Simulation summary

HSE12s run on CdSnGe2O6 (space group C2/c), (010) surface, 10.0 Å film finished: calculated energy band gap = 2.43 eV
r²SCAN+D3(BJ)-ATM run on Zn₂BeS₃ (space group No. 44), (010)-oriented surface, film thickness 21.9 Å finished: calculated energy band gap = 3.38 eV
HSE run on ordered In₀.₈Ga₀.₂P₀.₂As₀.₈ (space group No. 8) finished: calculated energy band gap = 0.65 eV
r²SCAN run on Cu₄Hf₃Si₂ (space group No. 189), (101̄0)-oriented surface, film thickness 10.8 Å finished: calculated energy band gap = 0.00 eV
GGA-PBEsol run on TaWAs₃ (space group No. 12) finished: calculated energy band gap = 0.00 eV
HISS run on In₂SiS₃ (space group No. 2), 2D form, 2-layer finished: calculated energy band gap = 2.65 eV
HSE run on AlWNbTi (space group No. 99), (110)-oriented surface, film thickness 6.9 Å finished: calculated energy band gap = 0.00 eV
optB88-vdW run on AuGeP₂ (space group No. 122) finished: calculated energy band gap = 0.00 eV
HSE run on CuPd₂Fe, film with its surfaces parallel to the (100) planes, film thickness ca. 8 Å, Miller indices {110} in the underlying tetragonal lattice, Ag substitution at the outermost Cu positions finished: calculated energy band gap = 0.00 eV
r²SCAN+SOC run on Rh₃Ir (space group No. 139) finished: calculated energy band gap = 0.00 eV
vdW-DF-cx run on Sn₄TiS₉Se (space group No. 8), 2D form, 2-layer finished: calculated energy band gap = 0.22 eV
HSE12 run on ordered Cd₀.₅Hg₀.₅Te (space group No. 14), 2D form, 1 ML finished: calculated energy band gap = 2.29 eV
HSE run on Ba2Sn3PbTe6 (space group Cm) finished: calculated energy band gap = 1.29 eV
HISS run on Zn₄RhZr₅ (space group No. 123) finished: calculated energy band gap = 0.00 eV
optB88-vdW run on Ta5Au (space group Cmmm) finished: calculated energy band gap = 0.00 eV
HSE run on Ag₅Se (space group No. 189) finished: calculated energy band gap = 0.00 eV